Ge3Pt8Si5 in Pm, neutral V_Si defect (site 1 of 4), 32-atom cell / DFT (r2SCAN) / mean outward shift of the defect site's first shell of neighbours 0.000 Å / largest shift of a host atom 0.193 Å
Br8CdLi5Na in Immm / DFT (PBEsol) / shear modulus (Hill average) 14.16 GPa / Young's modulus (Hill average) 35.44 GPa / highest zone-centre vibration of the computed cell 329.4 cm⁻¹ / energy of mixing from Na6CdBr8 and Li6CdBr8 in the Fm-3m structure 7.421 meV/atom
Mg3MnO6Zn2 in P3m1 / DFT (r2SCAN) (remark: not the ground state) / density of states within about 0.4 eV of the Fermi level 0.024 states/eV per atom / spin polarisation near the Fermi level 64.98 % / largest spin moment on one atom 3.946 μB
MoSeTe in R3m, 2D sheet, 2 layers / PBE+rVV10L (remark: doubtful) / ionization potential 5.39 eV
InSb, slab model of the (110) surface, about 9 Å thick / DFT (PBE) / electron affinity 3.87 eV
zinc-blende GeSi, (110) slab, 5.9 Å film, hydrogen-capped / r2SCANh / theoretical band gap 2.27 eV [observed: Si0.5Ge0.5 (alloy, amorphous): optical gap 1.45 eV (film, hydrogenated a-Si,Ge:H, about 50 at.% Ge, glow discharge, Tauc plot)]
AlInN2 in Pmn2_1, (100) slab, 4.9 Å film / DFT-LDA / ionization potential 5.49 eV
B2CoW2 in Immm, (100) slab, 7.9 Å film / DFT (PBE) (remark: doubtful: it includes the strain energy of another functional's geometry) / surface energy 3.94 J/m2
Lu4IrCuZn2 in R-3m, (10-10) surface, 6.9 Å film / DFT (r2SCAN) / density of states within about 0.2 eV of the Fermi level 0.569 states/eV per atom
Au3La in P6_3/mmc / DFT (PBEsol) / lattice constant a 6.504 Å / lattice constant c 4.716 Å / density 14.03 g/cm³ / mean distance to the nearest neighbour 2.961 Å / shortest distance between two atoms 2.905 Å
low-temperature covellite (CuS), (001) slab, 5.5 Å film / DFT (PBE) / mean distance to the nearest neighbour 2.199 Å / distance between the film's outermost nuclei 3.301 Å / shortest distance between two atoms 2.199 Å
AgTi2 in I4/mmm, (110) slab, 16.1 Å film / LDA (VWN) / density of states within about 0.2 eV of the Fermi level 1.201 states/eV per atom